Simulation summary

Crystal; Space group; Functional; Remark; Formation energy per atom [eV per atom]; measured
Ga3PBiSb; Cm; PBEsol; -; -0.11; -
SnPtS4; P2/m; r2SCAN+rVV10; -; -0.56; -
Lu2O3; Ia-3; PBE; -; -3.54; formation enthalpy -1880 kJ/mol
YScAl2N4; C2/m; LDA; -; -1.97; -
ordered Y3Sc0.5In0.5N4; P2/m; PW91; doubtful: it includes the strain energy of another functional's geometry; -1.53; -
YIn2N3; C2/c; PET-OMat-S (machine-learned potential); -; -0.44; -
Ca3SiSe; P3m1; r2SCAN+SOC; -; -0.96; -
MgZnO2; R-3m; PBE+D3(BJ); -; -2.20; -
Hf3GeO8; Pmm2; PBE; -; -2.95; -
AuGaSTe; Pm; PET-OMat-S (machine-learned potential); -; -0.14; -
rock-salt gallium phosphide; -; r2SCAN; doubtful: it includes the strain energy of another functional's geometry; -0.02; GaP (zincblende, F-43m): formation enthalpy -100.4 kJ/mol (298.15 K)
La3Pt3Bi4; I-43d; PET-MAD-S 1.6 (machine-learned potential); -; -1.04; -
TlCr3TaO9; P-6c2; PBE+U; -; -2.17; -
RbBiO2; R-3m; PBE+D3(BJ); -; -1.32; -
GaAl2As3; Imm2; PBE; doubtful: it includes the strain energy of another functional's geometry; -0.43; -
Ti2WNiSi4; Pm; MACE-MPA-0 (machine-learned potential); -; -0.45; -
Pb4Ge5C; R3m; r2SCAN; doubtful: it includes the strain energy of another functional's geometry; 0.60; -
VSSe; P63mc; PBEsol; doubtful: it includes the strain energy of another functional's geometry; -0.87; -
BaSrHfPbO6; F-43m; r2SCAN; -; -2.82; -
CuCr2O4; Fd-3m; PBEsol; -; -1.63; CuCr2O4 (tetragonal, I41/amd): formation enthalpy -1293.3 kJ/mol (298 K)
NdCr2BAs; Cmcm; PBE; -; -0.25; -
ordered Mg0.25Zn0.75O; Pmm2; MACE-MPA-0 (machine-learned potential); -; -1.87; -
Rb2NaBiCl6; P4/mmm; PET-MAD-S 1.6 (machine-learned potential); -; -1.77; -
cesium manganese chloride; R3m; PW91; doubtful: it includes the strain energy of another functional's geometry; -1.54; CsMnCl3 (CsMnCl3-I, rhombohedral, R-3m): formation enthalpy -228.8 kcal/mol (298 K, solution calorimetry)